First-principles data

Zn2CdMg3S6 (Cm), Al_Mg (site 1 of 3), 1 in 9 / r²SCAN / substitution energy 2.48 eV
Ge11Si (C2), Sn_Si, 1 in 4 / r²SCAN / substitution energy 0.23 eV
ilmenite-type ZnSiO3, Ta_Zn, 1 in 8 / r²SCAN / substitution energy 2.58 eV
ordered In0.5Ga0.375Al0.125Sb (Cm), Si_Ga (site 2 of 3), 1 in 6 / BEEF-vdW (remark: doubtful) / substitution energy 1.19 eV
GaCr4W (F-43m), Pb_Ga, 1 in 4 / r²SCAN-L / substitution energy 2.32 eV
SnGaRu2Sc4 (R-3m), As_Sn, 1 in 4 / mBEEF (remark: doubtful: it includes the strain energy of another functional's geometry) / substitution energy -0.48 eV
ordered InP0.625As0.375 (P3m1), S_P (site 5 of 5), 1 in 15 / PBEsol (remark: doubtful) / substitution energy -0.19 eV
hcp Co, Sn_Co, 1 in 36 / r²SCAN / substitution energy 1.06 eV
PbTe3 (P4/nmm), Cl substituting for Te (next to 6 Te), 1 in 24 / PBEsol (remark: doubtful) / substitution energy -0.56 eV
MoVO5 (Cm), N_O (next to 1 Mo), 1 in 20 / PBEsol / substitution energy 3.04 eV
ZrV2Ga4 (I4/mmm), Ta substituting for Zr, 1 in 4 / HSE06 / substitution energy 1.53 eV
GaIn2P3 (R3), Pb_In (site 2 of 2), 1 in 16 / LDA (remark: doubtful: it includes the strain energy of another functional's geometry) / substitution energy 1.59 eV
Ga2SiTe (I-42d), As_Si, 1 in 8 / rev-vdW-DF2 (remark: doubtful: it includes the strain energy of another functional's geometry) / substitution energy -0.04 eV
Pd9Sn2Bi (P4/mmm), Pb substituting for Sn, 1 in 4 / BEEF-vdW / substitution energy 0.81 eV
AuNiTe4 (P2/m), As_Au, 1 in 4 / HSE06 (remark: doubtful: it includes the strain energy of another functional's geometry) / substitution energy 0.60 eV
L12 Rh3V, Sb_Rh, 1 in 24 / optB88-vdW (remark: doubtful: it includes the strain energy of another functional's geometry) / substitution energy 0.45 eV
Pt5InGe (P4/mmm), Cu substituting for Pt (12-fold site), 1 in 20 / r²SCAN / substitution energy -0.03 eV
Y3Ca2S6 (C2/m), Cl_S (site 2 of 2), 1 in 18 / r²SCAN+SOC (remark: doubtful: it includes the strain energy of another functional's geometry) / substitution energy 0.88 eV
BiSn3Ag4Ba2 (P-4m2), In_Sn (4-fold site), 1 in 12 / mBEEF (remark: doubtful: it includes the strain energy of another functional's geometry) / substitution energy -0.01 eV
Zn3Mo2O9 (P21/m), Pb substituting for Mo (site 2 of 2), 1 in 4 / HSE06 (remark: doubtful: it includes the strain energy of another functional's geometry) / substitution energy 10.10 eV
Ge9Si5 (Cm), P_Ge (site 2 of 9), 1 in 27 / PBEsol / substitution energy 0.48 eV
V5W2Cr (I4/mmm), Cu substituting for Cr, 1 in 4 / r²SCAN / substitution energy 0.28 eV
Fe2Al3Si (Fd-3m), Co substituting for Si, 1 in 4 / PBEsol / substitution energy 1.54 eV
stannite-type ZnCu2SiTe4, Sn_Si, 1 in 4 / HSE06 (remark: doubtful: it includes the strain energy of another functional's geometry) / substitution energy -0.21 eV
rock-salt YN (Fm-3m), Ce_Y, 1 in 16 / TM / substitution energy 0.37 eV
Hg5ZnSeTe5 (P1), As substituting for Te (site 4 of 5), 1 in 15 / LDA (remark: doubtful: it includes the strain energy of another functional's geometry) / substitution energy 0.78 eV
AgNi2IrO6 (R3), F_O (4-fold site), 1 in 24 / LDA (remark: doubtful: it includes the strain energy of another functional's geometry) / substitution energy -0.49 eV
ordered In0.25Ga0.75P0.75As0.25 (Cm), Si_P (site 2 of 4), 1 in 12 / r²SCAN+SOC (remark: doubtful: it includes the strain energy of another functional's geometry) / substitution energy 1.88 eV
NbLa3O7 (Cmcm), Bi_Nb, 1 in 4 / MACE-MPA-0+D3(BJ) (machine-learned potential) / substitution energy 6.04 eV
Cr3Ge (Pm-3n), Cd substituting for Ge, 1 in 8 / HSE06 / substitution energy 3.56 eV
Mg2GeSiN4 (Pmn21), In substituting for Si, 1 in 4 / r²SCAN / substitution energy 5.34 eV
SnZrS2Te2, Sb_S (next to 2 Sn and 1 Zr) in a sheet, 1 in 12 / HSE06 (remark: doubtful: this method may have relaxed the cell to another structure than the given one) / substitution energy 1.44 eV